Computed values

[DFT-r2SCAN] Zn₂SnO₄ (P₄₁₂₂) with Mo at 6.25% of the Sn positions and a dopant density of 7.7×10^20 cm^-3, periodically repeated neutral dopants, lattice constants fixed at the undoped r2SCAN values, no SOC (remark: not checked against measurements): computed band centre of the majority-spin Mo d impurity band in the band gap above the VBM = 1.77 eV, computed minimum energy of the spin-majority Mo d level in the band gap, measured from the valence band maximum = 1.68 eV, computed upper edge of the majority-spin Mo d in-gap level relative to the VBM = 1.86 eV, fractional occupation of the majority-spin Mo d level within the gap = 100 %, Mo-projected weight of the spin-majority Mo d gap state = 73 %
[DFT-r2SCAN] α-Ga2O3 (R-3c) with Mo on 6.25% of the Ga sites (2.6×10²¹ cm⁻³), periodic array of neutral dopants, at the undoped r2SCAN lattice, no spin-orbit coupling (remark: not checked against measurements): computed band centre of the majority-spin Mo d impurity band in the band gap above the VBM = 2.82 eV, computed minimum energy of the spin-majority Mo d level in the band gap, measured from the valence band maximum = 2.76 eV, computed upper edge of the majority-spin Mo d in-gap level relative to the VBM = 2.95 eV, fractional occupation of the majority-spin Mo d level within the gap = 100 %, Mo-projected weight of the spin-majority Mo d gap state = 79 %
[TASK on r2SCAN geometries] Mo-doped Zn₂SnO₄ (P₄₁₂₂), 6.25% Mo_Zn, 1.5×10²¹ cm⁻³, periodically repeated neutral dopants, site with 6 O neighbors, r2SCAN lattice constants of the pristine host, no SOC (remark: not checked against measurements): computed band centre of the majority-spin Mo d impurity band in the band gap above the VBM = 1.94 eV, computed minimum energy of the spin-majority Mo d level in the band gap, measured from the valence band maximum = 1.75 eV, computed upper edge of the majority-spin Mo d in-gap level relative to the VBM = 2.08 eV, fractional occupation of the majority-spin Mo d level within the gap = 100 %, Mo-projected weight of the spin-majority Mo d gap state = 78 %